When Rh4Cu3NiAl4 in Amm2 is calculated with r²SCAN, the density of states within about 0.4 eV of the Fermi level is 0.471 states/eV per atom and the energy of mixing from RhCuAl and RhNiAl in the Fmmm structure is 11.11 meV/atom.